Computed values

SrLa2F8 in No. 8, holes in the valence band
functional: r²SCAN + spin-orbit coupling
Seebeck coefficient at 900 K (doping 1e+18 per cm³): 844 μV/K
Seebeck coefficient at 900 K (doping 1e+19 per cm³): 646 μV/K
Seebeck coefficient at 900 K (doping 1e+20 per cm³): 448 μV/K
Seebeck coefficient at 900 K (doping 1e+21 per cm³): 252 μV/K

CaAl4O7 in C2/c, holes
functional: HSE06 + spin-orbit coupling
remark: The holes are so heavy that they may hop rather than move in bands, which the calculation assumes
Seebeck coefficient at 900 K (doping 1e+18 per cm³): 838 μV/K
Seebeck coefficient at 900 K (doping 1e+19 per cm³): 639 μV/K
Seebeck coefficient at 900 K (doping 1e+20 per cm³): 441 μV/K
Seebeck coefficient at 900 K (doping 1e+21 per cm³): 242 μV/K

In(TeO3)Cl in P21/c, electrons
functional: r²SCAN + spin-orbit coupling
Seebeck coefficient at 900 K (doping 1e+18 per cm³): -746 μV/K
Seebeck coefficient at 900 K (doping 1e+19 per cm³): -548 μV/K
Seebeck coefficient at 900 K (doping 1e+20 per cm³): -351 μV/K
Seebeck coefficient at 900 K (doping 1e+21 per cm³): -165 μV/K

CaTi2O5 in C2, holes
functional: r²SCAN + spin-orbit coupling
remark: The holes are so heavy that they may hop rather than move in bands, which the calculation assumes
Seebeck coefficient at 900 K (doping 1e+18 per cm³): 763 μV/K
Seebeck coefficient at 900 K (doping 1e+19 per cm³): 565 μV/K
Seebeck coefficient at 900 K (doping 1e+20 per cm³): 366 μV/K
Seebeck coefficient at 900 K (doping 1e+21 per cm³): 160 μV/K

struvite-type KMgAsO4·6H2O, holes in the valence band
functional: r²SCAN + spin-orbit coupling
remark: The holes are so heavy that they may hop rather than move in bands, which the calculation assumes
Seebeck coefficient at 900 K (doping 1e+18 per cm³): 890 μV/K
Seebeck coefficient at 900 K (doping 1e+19 per cm³): 692 μV/K
Seebeck coefficient at 900 K (doping 1e+20 per cm³): 493 μV/K
Seebeck coefficient at 900 K (doping 1e+21 per cm³): 293 μV/K

Ca2BiGaO6 in P21/c, electrons
functional: HSE06 + spin-orbit coupling
Seebeck coefficient at 900 K (doping 1e+18 per cm³): -556 μV/K
Seebeck coefficient at 900 K (doping 1e+19 per cm³): -360 μV/K
Seebeck coefficient at 900 K (doping 1e+20 per cm³): -175 μV/K

rhombohedral lanthanum oxyfluoride in No. 166, holes in the valence band
functional: r²SCAN + spin-orbit coupling
Seebeck coefficient at 900 K (doping 1e+18 per cm³): 790 μV/K
Seebeck coefficient at 900 K (doping 1e+19 per cm³): 592 μV/K
Seebeck coefficient at 900 K (doping 1e+20 per cm³): 393 μV/K
Seebeck coefficient at 900 K (doping 1e+21 per cm³): 194 μV/K

Sr2WN3 in No. 2, holes in the valence band
functional: HSE06 + spin-orbit coupling
Seebeck coefficient at 900 K (doping 1e+18 per cm³): 774 μV/K
Seebeck coefficient at 900 K (doping 1e+19 per cm³): 578 μV/K
Seebeck coefficient at 900 K (doping 1e+20 per cm³): 379 μV/K
Seebeck coefficient at 900 K (doping 1e+21 per cm³): 174 μV/K

lanthanum disilicate in No. 14, holes in the valence band
functional: HSE06 + spin-orbit coupling
Seebeck coefficient at 900 K (doping 1e+18 per cm³): 837 μV/K
Seebeck coefficient at 900 K (doping 1e+19 per cm³): 639 μV/K
Seebeck coefficient at 900 K (doping 1e+20 per cm³): 442 μV/K
Seebeck coefficient at 900 K (doping 1e+21 per cm³): 251 μV/K

C4H7N8NaO3 in No. 2, holes in the valence band
functional: HSE06 + spin-orbit coupling
remark: The holes are so heavy that they may hop rather than move in bands, which the calculation assumes
Seebeck coefficient at 900 K (doping 1e+18 per cm³): 754 μV/K
Seebeck coefficient at 900 K (doping 1e+19 per cm³): 555 μV/K
Seebeck coefficient at 900 K (doping 1e+20 per cm³): 356 μV/K
Seebeck coefficient at 900 K (doping 1e+21 per cm³): 149 μV/K

Cd2Ge2As3P in C2, holes
functional: HSE06 + spin-orbit coupling
Seebeck coefficient at 900 K (doping 1e+18 per cm³): 582 μV/K
Seebeck coefficient at 900 K (doping 1e+19 per cm³): 407 μV/K
Seebeck coefficient at 900 K (doping 1e+20 per cm³): 234 μV/K
Seebeck coefficient at 900 K (doping 1e+21 per cm³): 106 μV/K

zircon-type terbium phosphate, conduction electrons
functional: DFT-HSE06
Seebeck coefficient at 900 K (doping 1e+18 per cm³): -808 μV/K
Seebeck coefficient at 900 K (doping 1e+19 per cm³): -610 μV/K
Seebeck coefficient at 900 K (doping 1e+20 per cm³): -412 μV/K
Seebeck coefficient at 900 K (doping 1e+21 per cm³): -219 μV/K

beta-K2SO4-type barium orthosilicate, holes in the valence band
functional: HSE06 + spin-orbit coupling
Seebeck coefficient at 900 K (doping 1e+18 per cm³): 835 μV/K
Seebeck coefficient at 900 K (doping 1e+19 per cm³): 637 μV/K
Seebeck coefficient at 900 K (doping 1e+20 per cm³): 438 μV/K
Seebeck coefficient at 900 K (doping 1e+21 per cm³): 239 μV/K

Hf3SnO8 in No. 3, holes in the valence band
functional: r²SCAN + spin-orbit coupling
Seebeck coefficient at 900 K (doping 1e+18 per cm³): 884 μV/K
Seebeck coefficient at 900 K (doping 1e+19 per cm³): 686 μV/K
Seebeck coefficient at 900 K (doping 1e+20 per cm³): 488 μV/K
Seebeck coefficient at 900 K (doping 1e+21 per cm³): 292 μV/K

Mg3ZnO4 in No. 47, conduction electrons
functional: HSE06 + spin-orbit coupling
Seebeck coefficient at 900 K (doping 1e+18 per cm³): -495 μV/K
Seebeck coefficient at 900 K (doping 1e+19 per cm³): -299 μV/K
Seebeck coefficient at 900 K (doping 1e+20 per cm³): -126 μV/K

uranyl selenite in No. 11, holes in the valence band
functional: HSE06 + spin-orbit coupling
Seebeck coefficient at 900 K (doping 1e+18 per cm³): 779 μV/K
Seebeck coefficient at 900 K (doping 1e+19 per cm³): 581 μV/K
Seebeck coefficient at 900 K (doping 1e+20 per cm³): 383 μV/K
Seebeck coefficient at 900 K (doping 1e+21 per cm³): 191 μV/K

Ca6TiO8 in No. 225, conduction electrons
functional: r²SCAN + spin-orbit coupling
Seebeck coefficient at 900 K (doping 1e+18 per cm³): -818 μV/K
Seebeck coefficient at 900 K (doping 1e+19 per cm³): -620 μV/K
Seebeck coefficient at 900 K (doping 1e+20 per cm³): -422 μV/K
Seebeck coefficient at 900 K (doping 1e+21 per cm³): -225 μV/K

Al2Se2S in Imm2, electrons
functional: r²SCAN + spin-orbit coupling
Seebeck coefficient at 900 K (doping 1e+18 per cm³): -608 μV/K
Seebeck coefficient at 900 K (doping 1e+19 per cm³): -411 μV/K
Seebeck coefficient at 900 K (doping 1e+20 per cm³): -228 μV/K
Seebeck coefficient at 900 K (doping 1e+21 per cm³): -91 μV/K

α-strontium cyanamide in No. 62, holes in the valence band
functional: HSE06 + spin-orbit coupling
Seebeck coefficient at 900 K (doping 1e+18 per cm³): 803 μV/K
Seebeck coefficient at 900 K (doping 1e+19 per cm³): 605 μV/K
Seebeck coefficient at 900 K (doping 1e+20 per cm³): 408 μV/K
Seebeck coefficient at 900 K (doping 1e+21 per cm³): 225 μV/K

InAl3Sb4 in No. 215, holes in the valence band
functional: r²SCAN + spin-orbit coupling
remark: The undoped crystal's own electrons and holes change the coefficient by 10 μV/K or more up to 10¹⁸ per cm³ at 900 K, and the second set's often at heavier doping and lower temperature too. Those values hang on the gap, and on giving electrons and holes the same relaxation time. r2SCAN usually makes a gap too narrow. HSE06 gives these bands a gap of 1.27 eV
Seebeck coefficient at 900 K (doping 1e+18 per cm³): 584 μV/K
Seebeck coefficient at 900 K (doping 1e+19 per cm³): 403 μV/K
Seebeck coefficient at 900 K (doping 1e+20 per cm³): 217 μV/K
Seebeck coefficient at 900 K (doping 1e+21 per cm³): 88 μV/K

CdAl4O7 in No. 15, conduction electrons
functional: HSE06 + spin-orbit coupling
Seebeck coefficient at 900 K (doping 1e+18 per cm³): -525 μV/K
Seebeck coefficient at 900 K (doping 1e+19 per cm³): -329 μV/K
Seebeck coefficient at 900 K (doping 1e+20 per cm³): -148 μV/K

α-ZrI2 in P21/m, holes
functional: r²SCAN + spin-orbit coupling
remark: The undoped crystal's own electrons and holes change the coefficient by 10 μV/K or more up to 10¹⁸ per cm³ at 300 K, up to 10²⁰ at 600 K and up to 10²⁰ at 900 K, and the second set's often at heavier doping and lower temperature too. Those values, of which some even have their sign reversed, hang on the gap, and on giving electrons and holes the same relaxation time. r2SCAN usually makes a gap too narrow. HSE06 gives these bands a gap of 0.64 eV
Seebeck coefficient at 900 K (doping 1e+18 per cm³): -46 μV/K
Seebeck coefficient at 900 K (doping 1e+19 per cm³): -30 μV/K
Seebeck coefficient at 900 K (doping 1e+20 per cm³): 103 μV/K
Seebeck coefficient at 900 K (doping 1e+21 per cm³): 131 μV/K

Ba2GeO2S2 in No. 11, holes in the valence band
functional: r²SCAN + spin-orbit coupling
Seebeck coefficient at 900 K (doping 1e+18 per cm³): 720 μV/K
Seebeck coefficient at 900 K (doping 1e+19 per cm³): 521 μV/K
Seebeck coefficient at 900 K (doping 1e+20 per cm³): 323 μV/K
Seebeck coefficient at 900 K (doping 1e+21 per cm³): 126 μV/K

NaCl-type dysprosium phosphide, conduction electrons
functional: r²SCAN + spin-orbit coupling
remark: The undoped crystal's own electrons and holes change the coefficient by 10 μV/K or more up to 10²⁰ per cm³ at 300 K, up to 10²⁰ at 600 K and up to 10²¹ at 900 K, and the second set's often at heavier doping and lower temperature too. Those values hang on the overlap, and on giving electrons and holes the same relaxation time. r2SCAN can close a real gap. In the DFT code and without spin-orbit coupling, HSE06 gives these bands no gap
Seebeck coefficient at 900 K (doping 1e+18 per cm³): -12 μV/K
Seebeck coefficient at 900 K (doping 1e+19 per cm³): -13 μV/K
Seebeck coefficient at 900 K (doping 1e+20 per cm³): -16 μV/K
Seebeck coefficient at 900 K (doping 1e+21 per cm³): -38 μV/K

Bi4Ta2O11 in No. 2, conduction electrons
functional: r²SCAN + spin-orbit coupling
Seebeck coefficient at 900 K (doping 1e+18 per cm³): -760 μV/K
Seebeck coefficient at 900 K (doping 1e+19 per cm³): -562 μV/K
Seebeck coefficient at 900 K (doping 1e+20 per cm³): -364 μV/K
Seebeck coefficient at 900 K (doping 1e+21 per cm³): -172 μV/K

natrite (sodium carbonate), holes in the valence band
functional: r²SCAN + spin-orbit coupling
Seebeck coefficient at 900 K (doping 1e+18 per cm³): 814 μV/K
Seebeck coefficient at 900 K (doping 1e+19 per cm³): 616 μV/K
Seebeck coefficient at 900 K (doping 1e+20 per cm³): 418 μV/K
Seebeck coefficient at 900 K (doping 1e+21 per cm³): 222 μV/K

CaCuScSe3 in No. 11, conduction electrons
functional: HSE06 + spin-orbit coupling
Seebeck coefficient at 900 K (doping 1e+18 per cm³): -585 μV/K
Seebeck coefficient at 900 K (doping 1e+19 per cm³): -392 μV/K
Seebeck coefficient at 900 K (doping 1e+20 per cm³): -196 μV/K
Seebeck coefficient at 900 K (doping 1e+21 per cm³): -51 μV/K

Mg2CdSe3 in No. 9, conduction electrons
functional: HSE06 + spin-orbit coupling
Seebeck coefficient at 900 K (doping 1e+18 per cm³): -426 μV/K
Seebeck coefficient at 900 K (doping 1e+19 per cm³): -234 μV/K
Seebeck coefficient at 900 K (doping 1e+20 per cm³): -84 μV/K

Mg3Se2S in No. 71, conduction electrons
functional: r²SCAN + spin-orbit coupling
Seebeck coefficient at 900 K (doping 1e+18 per cm³): -590 μV/K
Seebeck coefficient at 900 K (doping 1e+19 per cm³): -392 μV/K
Seebeck coefficient at 900 K (doping 1e+20 per cm³): -203 μV/K
Seebeck coefficient at 900 K (doping 1e+21 per cm³): -64 μV/K

Rb2Ba3Cu2Sb2S10 in No. 12, holes in the valence band
functional: r²SCAN + spin-orbit coupling
remark: The undoped crystal's own electrons and holes change the coefficient by 10 μV/K or more up to 10¹⁸ per cm³ at 900 K, and the second set's often at heavier doping and lower temperature too. Those values hang on the gap, and on giving electrons and holes the same relaxation time. r2SCAN usually makes a gap too narrow. HSE06 gives these bands a gap of 2.30 eV
Seebeck coefficient at 900 K (doping 1e+18 per cm³): 727 μV/K
Seebeck coefficient at 900 K (doping 1e+19 per cm³): 542 μV/K
Seebeck coefficient at 900 K (doping 1e+20 per cm³): 343 μV/K
Seebeck coefficient at 900 K (doping 1e+21 per cm³): 143 μV/K

Cs2KSmCl6 in No. 225, holes in the valence band
functional: r²SCAN + spin-orbit coupling
Seebeck coefficient at 900 K (doping 1e+18 per cm³): 831 μV/K
Seebeck coefficient at 900 K (doping 1e+19 per cm³): 633 μV/K
Seebeck coefficient at 900 K (doping 1e+20 per cm³): 434 μV/K
Seebeck coefficient at 900 K (doping 1e+21 per cm³): 236 μV/K

lanthanum dititanate in No. 36, conduction electrons
functional: r²SCAN + spin-orbit coupling
Seebeck coefficient at 900 K (doping 1e+18 per cm³): -749 μV/K
Seebeck coefficient at 900 K (doping 1e+19 per cm³): -551 μV/K
Seebeck coefficient at 900 K (doping 1e+20 per cm³): -354 μV/K
Seebeck coefficient at 900 K (doping 1e+21 per cm³): -167 μV/K